ZnO
functional: r²SCAN
electronic part of the relative permittivity at the r²SCAN level: 4.37
measured: electronic permittivity 3.75 (wurtzite)

tetragonal TlInTe2 (I4/mcm, no. 140)
functional: r²SCAN
electronic part of the relative permittivity at the r²SCAN level: 11.22

BaBOF3 (P2_1, no. 4)
functional: r²SCAN
electronic part of the relative permittivity at the r²SCAN level: 2.43

Sc4I3Cl3 (Cm)
functional: r²SCAN
electronic part of the relative permittivity at the r²SCAN level: 6.27

NaSnF3 (R3c, no. 161)
functional: r²SCAN
electronic part of the relative permittivity at the r²SCAN level: 2.59

Rb3Lu(PO4)2 (P-3m1)
functional: r²SCAN
electronic part of the relative permittivity at the r²SCAN level: 2.67

LiBH4 phase III
functional: r²SCAN
electronic part of the relative permittivity at the r²SCAN level: 2.49

NaInTe2 (I4/mcm, no. 140)
functional: r²SCAN
electronic part of the relative permittivity at the r²SCAN level: 8.19

Cs2PbBr2Cl4 (I4/mmm, no. 139)
functional: r²SCAN
electronic part of the relative permittivity at the r²SCAN level: 3.46

PbSi2O6 (P-31m)
functional: r²SCAN
electronic part of the relative permittivity at the r²SCAN level: 4.42

Na3P7 (R3c, no. 161)
functional: r²SCAN
electronic part of the relative permittivity at the r²SCAN level: 5.39

LiSrSb (P6_3/mmc, no. 194)
functional: r²SCAN
electronic part of the relative permittivity at the r²SCAN level: 8.39

NaTl2InF6 (Fm-3m, no. 225)
functional: r²SCAN
electronic part of the relative permittivity at the r²SCAN level: 2.85

ordered LuOI0.5Br0.5 (Pmma, no. 51)
functional: r²SCAN
electronic part of the relative permittivity at the r²SCAN level: 4.04

K4HgAs2 (R-3m)
functional: r²SCAN
electronic part of the relative permittivity at the r²SCAN level: 4.73

ordered Ba0.5Sr0.5O (P6_3/mmc, no. 194)
functional: r²SCAN
electronic part of the relative permittivity at the r²SCAN level: 3.91